According to PBE+D3(BJ), CuInO2 in P4mm has a density of 7.186 g/cm³, a mean distance to the nearest neighbour of 2.074 Å, a lattice constant a of 3.959 Å, a lattice constant c of 3.102 Å and a mean distance from the In site to its 4 nearest neighbours of 2.337 Å.